Simulation summary

Formula & Symmetry & Case & Method & Remark & Result \\
\hline
Mo$_{2}$N (dimolybdenum nitride) & I4$_{1}$/amd, no. 141 & free-standing 0.48 nm diameter [001] nanowire, 12 atoms per unit cell, composition Mo$_{8}$N$_{4}$ & r2SCAN & this method missed its lab check on elements' work functions; magnetic here, unlike the bulk, perhaps spuriously & work function 3.47 eV \\
gaseous Mg(OAc)2 & - & name: bis(acetato)magnesium & ωB97M-V//ωB97X-D3(BJ) & - & change in the cation's energy on relaxing from the neutral's geometry (the cation is rearranged) -1.03 eV \\
aqueous equilibrium [CdCl3(H2O)3]⁻ ⇌ [CdCl3(OH)]²⁻ + 2 H2O + H⁺ & - & - & PBE0-D3(BJ)/SMD//B3LYP-D4 with no outer waters and a literature proton hydration energy & the same calculation in ωB97M-V/SMD missed its lab check; the method's mean absolute error on like measurements is 4.1 log units & pKa at 25 °C 10.5 \\
polar orthorhombic Hf$_{0.5}$Zr$_{0.5}$O$_{2}$ (space group Pca2₁) & - & (001)-oriented film, ε = +1% (biaxial), one Hf$_{16}$Zr$_{16}$O$_{64}$ special quasirandom structure, monodomain, x1 along the long cell axis, x3 along P referenced to fluorite & LDA & not checked against measurements & piezoelectric constant d33,f of a clamped film (along its normal) -5.12 pm/V \\
cubic yttria & - & N-F pair (N$_{\mathrm{O}}$–F$_{\mathrm{O}}$), charge 0, C1 symmetry, atom: the defect's N, with 4 Y as neighbours & r2SCAN & - & on-site force constant (stiffest axis, with all other atoms held) 18.3 eV/Å²; on-site force constant (middle axis, with all other atoms held) 11.7 eV/Å²; on-site force constant (softest axis, with all other atoms held) 11.2 eV/Å² \\
gas-phase reaction CH2CHCHCHCCH → CHCCHCHCCH + H2 & - & - & rev-vdW-DF2//PBE0-D3(BJ) & not checked against measurements & reaction enthalpy at 298 K 178.4 kJ/mol \\
gas-phase reaction Si(CH3)3(N(CH3)2) → SiH(CH3)3 + CH3NCH2 & - & - & r²SCAN+rVV10//PBE0-D3(BJ) & not checked against measurements & reaction enthalpy at 298 K 152.3 kJ/mol \\
HfSiO$_{4}$ in non-crystalline form & - & reaction Hf-O + H2 → Hf-H + H-O of one molecule with one Hf-O bond, mean from a sample of 3 typical bonds & PBE0-D3(BJ) on r²SCAN+rVV10 geometries & the same calculation in r2SCAN+rVV10 missed its lab check on reaction energies; a learned potential made the glass; the search is unsure in glasses with a metal; at some sites the attacked bond doesn't fully break & reaction energy (from the free gas and the empty glass, negative if favourable) 1.24 eV \\